Compound	Symmetry	Case	Method	Remark	Result	experimental value
B2CPu	R-3m	-	DFT-LDA	-	density of states N(E) averaged over approximately E_F ± 0.4 eV 1.319 states/eV per atom; spin polarization near the Fermi level 79.80 %; maximum site-projected spin moment 4.563 Bohr magnetons	-
CaInZn	Pnma	neutral In on the Zn site, 24-atom supercell	GGA-PBEsol	-	density of states N(E) averaged over approximately E_F ± 0.4 eV 0.406 states/eV per atom	-
Al2InIr3	P4/mmm	neutral Ir vacancy (8-fold site), 24-atom supercell	DFT-LDA	-	density of states N(E) averaged over approximately E_F ± 0.4 eV 0.284 states/eV per atom	-
AlMo6Ti	C2/m	neutral Mo vacancy (next to 2 Al, 4 Mo and 2 Ti), 24-atom supercell	GGA-PBEsol	-	density of states N(E) averaged over approximately E_F ± 0.4 eV 0.771 states/eV per atom	-
TaWMo2Se8	Cm	Nb substituting for Mo (site 1 of 2), 1 in 4	GFN1-xTB (tight binding)	doubtful: the cells may differ in a second way, such as a distortion that only some of them made, so their differences needn't come from the stated change	density of states N(E) averaged over approximately E_F ± 0.4 eV 0.506 states/eV per atom	-
B2TiW	Pmc21	neutral B interstitial, 32-atom supercell	mBEEF	-	density of states N(E) averaged over approximately E_F ± 0.4 eV 0.222 states/eV per atom	-
AlCa2Ga4Zn3	P-4m2	substitutional Cd on the Al site, 1 out of 4	HSE	-	density of states N(E) averaged over approximately E_F ± 0.4 eV 0.248 states/eV per atom	-
CHfN3Zr3	P4mm	-	r²SCAN	-	density of states N(E) averaged over approximately E_F ± 0.4 eV 0.284 states/eV per atom	-
O4V2Zn	Fd-3m	-	GGA-PBEsol	not the ground state	density of states N(E) averaged over approximately E_F ± 0.4 eV 0.655 states/eV per atom; spin polarization near the Fermi level 70.75 %; maximum site-projected spin moment 1.499 Bohr magnetons	ordered moment 0.8 μB (for V)
Al5RhTi	P4/mmm	neutral Al vacancy (12-fold site), 28-atom supercell	DFT-LDA	-	density of states N(E) averaged over approximately E_F ± 0.4 eV 0.395 states/eV per atom	-
GaRh8Y3	Cm	neutral Y vacancy (next to 3 Ga, 12 Rh and 1 Y), 36-atom supercell	HSEsol	-	density of states N(E) averaged over approximately E_F ± 0.4 eV 0.590 states/eV per atom	-
BaGaZn	P63/mmc	neutral Ga vacancy, 24-atom supercell	r2SCAN+SOC	-	density of states N(E) averaged over approximately E_F ± 0.4 eV 0.734 states/eV per atom	-
niobium gallium carbide MAX phase	P63/mmc	-	DFT-LDA	-	density of states N(E) averaged over approximately E_F ± 0.4 eV 0.408 states/eV per atom	-
InLaNi2	Pmma	substitutional Pb on the In site, 1 out of 8	HSE	-	density of states N(E) averaged over approximately E_F ± 0.4 eV 0.424 states/eV per atom	-
CoHf6Zn2	P-62m	-	GGA-PBEsol	-	density of states N(E) averaged over approximately E_F ± 0.4 eV 1.092 states/eV per atom; G_Hill 45.74 GPa; polycrystalline Young's modulus (Hill) 122.0 GPa; C11 191.8 GPa; C12 97.63 GPa; C13 85.17 GPa	-
Ba5Ca5Sr2	C2/m	-	r2SCAN+SOC	-	density of states N(E) averaged over approximately E_F ± 0.4 eV 1.398 states/eV per atom	-